Computed values

With r²SCAN ΔSCF, we obtain for a Ga atom (neighbours O at 1.78, 1.84, 1.88 and 2.09 Å; nearest metal Ga at 3.11 Å; 1.68 Å from the defect) at an O vacancy (charge +2; the missing O was bonded to 3 Ga; nearest metals Ga at 1.7 Å, Ga at 2.4 Å, Ga at 2.7 Å, Ga at 2.9 Å and Ga at 3.2 Å) in amorphous oxide of Ga and Zn in the atomic ratio 5:1 (remark: not checked against measurements; a learned potential made the glass; without the cell's charged background, about 0.2 eV higher per unit of positive charge) a ΔEB(Ga 2p) with respect to the pristine-film Ga average of 0.43 eV.
With HSE06 ΔSCF on r²SCAN geometries, we obtain for a Ga atom (with a share of the trapped electrons; neighbours O at 1.85, 1.90 and 1.96 Å; nearest metal In at 2.70 Å; 1.51 Å from the defect) at an O vacancy (charge 0; the missing O was bonded to 1 In and 2 Ga; nearest metals Ga at 1.5 Å, In at 1.9 Å, Ga at 2.4 Å, In at 3.2 Å and Ga at 3.6 Å) in amorphous oxide of In and Ga in the atomic ratio 1:2 (remark: not checked against measurements; a learned potential made the glass) a ΔEB(Ga 2p) with respect to the pristine-film Ga average of -0.40 eV.